DFT results

| Crystal | Space group | System | Functional | Remark | Result |
|---|---|---|---|---|---|
| Ga2AlP3 | Imm2 | +2.25% shear strain between [001] and [100] | GFN1-xTB (tight binding) | - | strain energy 1.732 meV atom⁻¹; shearing stress 1.122 GPa |
| PbSn | R-3m | +1.5% (10-10) biaxial strain | GGA-PBEsol | doubtful | strain energy 0.636 meV atom⁻¹ |